Computed values

* Si at the Σ5 (210)[001] symmetric tilt grain boundary in fcc Rh, substituting on the most compressed Rh site, one solute atom per 0.81 nm²: r2SCAN (remark: this method missed its lab check) segregation energy from a substitutional site in bulk Rh (negative if bound) -0.16 eV